Task: estimate the TASK result for the (112̄0) surface of rhombohedral scandium indium sulfide (ScInS₂) (R3̄m) (3.7 Å thick).
Answer: ionisation energy 5.92 eV

Q: What does WC give for monoclinic barium indium gallium oxide (Ba₂InGaO₅) (Cm)?
A: The electron band mass is 0.31 m₀.

Q: What does r2SCAN give for the (010) surface of monoclinic iron bismuth tin oxide (FeBi₂SnO₆) (P2₁/c) (6.0 Å thick)?
A: The net magnetic moment μ is 0.40 μB per atom.

Q: What does r2SCAN give for tetragonal V-Cr-Mn compound VCr₂Mn₃ (P4/mmm) (remark: doubtful: the cells may be in different spin or electronic states, so their differences needn't come from the stated change)?
A: The unit-cell edge length a is 2.812 angstrom, the cell parameter along the c axis is 8.442 angstrom, the ρ is 7.955 g/cm^3, the average distance from each atom to its closest neighbor is 2.431 angstrom and the average bond length from Cr to its 8 closest atoms is 2.426 angstrom.